Simulation summary

Nb4Co3IrPb4 in P-43m / DFT (r2SCAN) / bulk modulus: 159 GPa
TaW2Mo in F-43m / hybrid DFT (HSE06) (remark: doubtful: it includes the strain energy of another functional's geometry) / formation energy: -0.12 eV/atom
RhAs, (100) film, about 11 Å thick / DFT (r2SCAN) / work function: 4.99 eV
Mn2CoAl in F-43m, cadmium dopant on a manganese site (Cd_Mn) (next to 4 Co and 4 Mn), substitution level 1/16 / mBEEF (remark: doubtful: it includes the strain energy of another functional's geometry) / substitution energy: 0.98 eV